First-principles data

Q: What does DFT-r2SCAN give for Sc₄Co₃Ru (space group P4/mmm)?
A: The shear elastic modulus is 66 GPa and the Young's modulus E is 164 GPa.

Q: What does DFT-r2SCAN give for tetragonal lanthanum orthovanadate (100) (space group I4₁/amd)?
A: The ionisation potential from a semi-local functional is 7.60 eV and the electron affinity χ from a semilocal functional is 4.15 eV.

Task: estimate the DFT-r2SCAN result for Mg₁₅RuSi₁₆O₄₈ (100) (space group Cm).
Answer: specific surface energy 1.1 J/m2

Q: What does the study of doping limits (r²SCAN, against HSE06's band edges) give for Ba₂BiGa₁₁O₂₀ (space group Cm)?
A: The n-type doping limit below the conduction band minimum is 1.42 eV.